## La4ScSbSe2 [P2/m, #10], using the La4BiSbSe2 cell parameters
HSE06 hybrid DFT results
theoretical electronic band gap: 0.00 eV

## diindium selenide [C2/m, #12], -1.2% (100) biaxial strain
r2SCAN meta-GGA results
density of states within about 0.2 eV of the Fermi energy: 0.170 states/eV per atom